DFT results

Cs1 O3 Sb1 in R-3, No. 148 by DFT (r2SCAN) → crystal density 5.03 g/cm3, decomposition energy (negative if stable) -9 meV per atom, E_coh per atom 4.06 eV/atom
Ag1 Al1 Te4 Zn2 in I-42m, No. 121 by r2SCAN+rVV10 → crystal density 5.52 g/cm3, decomposition energy (negative if stable) 5 meV per atom, E_coh per atom 3.00 eV/atom
strontium aluminate in C2, No. 5 by DFT (r2SCAN) → crystal density 3.54 g/cm3, decomposition energy (negative if stable) 14 meV per atom, E_coh per atom 6.21 eV/atom
Ag1 O3 Pt1 in R-3, No. 148 by DFT (r2SCAN) → crystal density 9.22 g/cm3, decomposition energy (negative if stable) 64 meV per atom, E_coh per atom 3.81 eV/atom, electronic density of states at the Fermi level N(EF) 0.51 per eV per atom
B1 Pb1 Zr1 in R-3m, No. 166 by DFT (PBEsol) → crystal density 9.60 g/cm3, decomposition energy (negative if stable) 85 meV per atom, electronic density of states at the Fermi level N(EF) 0.50 per eV per atom
sodium thallide in P4/mmm, No. 123 by DFT (r2SCAN) → crystal density 6.95 g/cm3, decomposition energy (negative if stable) 40 meV per atom, E_coh per atom 1.71 eV/atom, electronic density of states at the Fermi level N(EF) 0.50 per eV per atom
K2HfO3 in Cmcm by DFT (r2SCAN) → crystal density 4.76 g/cm3, decomposition energy (negative if stable) 11 meV per atom, E_coh per atom 5.49 eV/atom
barium nickelate in R32, No. 155 by r2SCAN+U → crystal density 6.27 g/cm3
Hg1 In31 O48 in P-1, No. 2 by DFT (r2SCAN) → crystal density 7.14 g/cm3, decomposition energy (negative if stable) 16 meV per atom, E_coh per atom 4.43 eV/atom
diniobium carbide in P-3m1, No. 164 by DFT (r2SCAN) → crystal density 7.75 g/cm3, decomposition energy (negative if stable) 11 meV per atom, E_coh per atom 7.41 eV/atom, electronic density of states at the Fermi level N(EF) 0.27 per eV per atom [experimental value: density = 7.85 g/cm³ (Mo2C type, x-ray); Nb2C (hexagonal, P63/mmc): cohesive energy = 8.1 eV per atom (atomization energy from thermochemical data at 298 K)]
α-cobalt sulfate by r2SCAN+U → crystal density 3.84 g/cm3, decomposition energy (negative if stable) -121 meV per atom [experimental value: density = 3.87 g/cm³ (low-temperature orthorhombic, NiSO4 type, powder, 298 K)]
Ce1 Fe1 Ge2 in Immm, No. 71 by DFT (r2SCAN) → crystal density 7.47 g/cm3, decomposition energy (negative if stable) 98 meV per atom, E_coh per atom 4.55 eV/atom, electronic density of states at the Fermi level N(EF) 0.67 per eV per atom
Al1 Nd2 Rh2 in Fdd2, No. 43 by DFT (r2SCAN) → crystal density 7.99 g/cm3, decomposition energy (negative if stable) 17 meV per atom, electronic density of states at the Fermi level N(EF) 0.57 per eV per atom
Na1 O6 Sb1 Sr3 in R-3c, No. 167 by DFT (r2SCAN) → crystal density 5.23 g/cm3, decomposition energy (negative if stable) -73 meV per atom, E_coh per atom 4.95 eV/atom
Ag7 O24 V8 in C2, No. 5 by DFT (r2SCAN) → crystal density 4.54 g/cm3, decomposition energy (negative if stable) 20 meV per atom, E_coh per atom 5.09 eV/atom, electronic density of states at the Fermi level N(EF) 0.26 per eV per atom
Al5 Co2 Li4 in Cmcm, No. 63 by DFT (r2SCAN) → crystal density 3.14 g/cm3, decomposition energy (negative if stable) 65 meV per atom, E_coh per atom 3.32 eV/atom, electronic density of states at the Fermi level N(EF) 0.42 per eV per atom